Simulation summary

According to RPBE ΔSCF on r2SCAN+rVV10 geometries, an S atom (bonded to C, and to Ru of the surface) of intact adsorbed COS on bare Ru(0001) (coverage 0.99 per nm²) (remark: its lab check passed, but had no case like this; at best metastable, as a reacted form is lower) has a S 2p3/2 core-level binding energy relative to E_F (calibrated against one experimental peak) of 163.54 eV.
According to B3LYP-D4/C-PCM, the second transition state in the aqueous cleavage of the Si-N bond of Si(NH2)(OH)2-NHSiH3 (a cluster model of silicon nitride) by HO2⁻ (keeping its O-O bond) (3 further explicit waters, etchant at 1 mol/L, associative path; at this point: H transfer) has a distance between the central Si and the leaving N of 1.927 angstrom and a magnitude of the imaginary vibrational frequency of 951 1/cm.
According to DD-r2SCAN, iron at the titanium position in anatase titania in I4_1/amd (net spin moment: 5 μB for charge -1, 4 μB for charge -2) (remark: such values missed their lab check) has a ΔE_rel at q = -1, initial geometry q = -2 of 0.65 eV, a Huang-Rhys parameter for charge state -1, from the relaxed geometry of charge state -2 of 8.4, an effective harmonic phonon energy of the q = -1 potential energy curve in the -1/-2 configuration coordinate diagram of 68 meV and an effective harmonic phonon energy of the q = -2 potential energy curve in the -1/-2 configuration coordinate diagram of 57 meV.
At the hybrid DFT (HSE06) level, fluorine at the oxygen position next to lanthanum at the zirconium position in ordered Hf0.5Zr0.5O2 in Pc (polar orthorhombic phase, Hf and Zr in alternate (001) planes, charge -1, spin 1/2, on the O site with 1 Hf and 2 Zr at a mean 2.11 Å, about C1 symmetry, nucleus: Zr with 7 O at 2.07 to 2.22 Å, 3.3 Å from the atom with the most spin) (remark: hardly checked against measurements for such a metal; this charge is never the stable one; much of the isotropic part may be the PAW potential's error; the isotropic part is numerically unsure by about 3 MHz; the orbital term is left out, and may be large; the isotropic part lacks core polarization) shows a smallest-magnitude principal value of the ⁹¹Zr hyperfine tensor of 13.3 MHz, a ⁹¹Zr hyperfine interaction tensor eigenvalue of second-largest magnitude of 20.6 MHz and a largest-magnitude principal value of the ⁹¹Zr hyperfine tensor of 24.5 MHz.